DFT results

We ran PBEsol on hexagonal NaKRbSb in P6₃mc and found that its electron band mass is 0.11 m_e.
We ran HISS+SOC on monoclinic ScGaK₂O₄ in P2/m and found that its calculated minimum direct energy gap is 6.069 eV, its isotropic shear modulus μ (Hill approximation) is 68.03 GPa, its E_VRH is 172.2 GPa, its polycrystalline Poisson's ratio ν (Hill average) is 0.266, its isotropic aggregate V_P is 7.132 km/s and its speed of sound (shear waves, polycrystal) is 4.027 km/s.
We ran PBEsol on tetragonal TbSH in P4/nmm and found that its cell volume per atom is 14.8 Å³/atom.
When MgZnCd5Te7 in Cm (at 3 GPa) is calculated with HSE06, the calculated minimum direct energy gap is 2.003 eV.
When Ta2TiSi2C5 in P3m1 is calculated with r2SCAN, the enthalpy of formation is -0.17 eV per atom.
When rhombohedral pentacopper silicide in R32 (fixed Cu₅Ge cell) is calculated with HSE06, the density of electronic states g(E) within roughly 0.2 eV on either side of the Fermi level is 0.235 states/eV per atom.
When CaPdZnGe in R3m is calculated with PET-MAD-S 1.6 (machine-learned potential), the cell volume per atom is 20.6 Å³/atom.
We ran WC on V3Zn in Pm-3n (on the lattice of V3Au) and found that its density of electronic states g(E) within roughly 0.2 eV on either side of the Fermi level is 1.642 states/eV per atom, its spin polarization ratio near the Fermi energy is -1.42 % and its largest on-site spin moment is 0.346 μ_B.
When orthorhombic Al₃Cu₂AgZr₂Sc in Amm2 is calculated with WC, the cell volume per atom is 17.0 Å³/atom.
When monoclinic CdTlNaSe₂ in C2/m is calculated with PET-OMAD-S (machine-learned potential), the wavenumber of the lowest-lying optical phonon at the Brillouin zone centre (negative if imaginary) is 28.03 cm^-1.
We ran AM05 on MgLa2 in Cmcm (+0.5% biaxial strain in the (001) plane) and found that its density of electronic states g(E) within roughly 0.2 eV on either side of the Fermi level is 1.183 states/eV per atom.
When Pd3Zn in Pm-3m is calculated with PBEsol, the wavenumber of the lowest-lying optical phonon at the Brillouin zone centre (negative if imaginary) is 140.6 cm^-1.
When monoclinic Au₂CdGeS₂Se₂ in C2 is calculated with HSE06, the calculated minimum direct energy gap is 2.050 eV.
We ran r2SCAN on tetragonal InScAg₂S₄ in I4̄ ([001]–[100] shear strain: +2.4%) (remark: without LO-TO splitting) and found that its highest Γ-point phonon frequency is 349 cm^-1.
We ran r2SCAN on CsVF3 in Pm-3m and found that its cell volume per atom is 15.5 Å³/atom.
When NaInSe2 in P-3m1 is calculated with HSE06, the calculated minimum direct energy gap is 2.084 eV.
We ran HISS on Sr2Ru2NiIrAs4 in C222 (-2.4% biaxial strain in the (010) plane) and found that its cell volume per atom is 18.9 Å³/atom.
When Sc5P4As in Immm is calculated with PBEsol, the density of electronic states g(E) within roughly 0.4 eV on either side of the Fermi level is 0.151 states/eV per atom, the isotropic shear modulus μ (Hill approximation) is 64.44 GPa, the E_VRH is 159.6 GPa, the largest normal-mode wavenumber at the simulation cell's Brillouin-zone center is 337.5 cm^-1, the polycrystalline Poisson's ratio ν (Hill average) is 0.238 and the isotropic aggregate V_P is 7.009 km/s.
We ran HSE06 on aluminium antimonide (1 GPa) and found that its calculated bandgap is 1.76 eV. Experiment gives AlSb (F-43m) at ambient pressure a band gap of 1.63 eV (300 K).
When hexagonal Cu₃W₄ in P6/mmm (fixed Nb₄Cu₃ cell) is calculated with HSE06 (remark: doubtful: the k-mesh, or the interpolation on it, may be too coarse), the density of electronic states g(E) within roughly 0.2 eV on either side of the Fermi level is 0.638 states/eV per atom.
When Ti2CGe MAX phase in P63/mmc (+0.5% biaxial strain in the (10-10) plane) is calculated with HSE06, the density of electronic states g(E) within roughly 0.2 eV on either side of the Fermi level is 0.290 states/eV per atom, the strain energy per atom is 0.800 meV per atom and the average in-plane stress (tensile positive) is 1.950 GPa.
When NiAgCu3 in Imm2 (-1.5% biaxial strain in the (001) plane) is calculated with r2SCAN (remark: without LO-TO splitting), the highest Γ-point phonon frequency is 266 cm^-1.
We ran HSE06 on rhombohedral Cd₇Se₅Te₂ in R3m and found that its calculated bandgap is 0.92 eV.
We ran GAM on Li2TlSbO4 in I-42m and found that its static k value is 12.8.